Task: estimate the HSE (25% exact exchange in Si, 33% in Ge) defect energies in mass action result for Ga-doped Ge (10^20.08 cm⁻³) grown at 800 °C (remark: in holes, at the solubility limit).
Answer: log10 of the maximum achievable doping in cm⁻³ 20.64

Task: estimate the VASP (PBEsol with hybrid band edges) result for hexagonal 4H-SiC with Al at a doping level of 10^18.95 cm⁻³ (growth conditions: 1900 °C, anion share 1) (remark: in holes, at the solubility limit).
Answer: log10 of the maximum achievable doping in cm⁻³ 17.52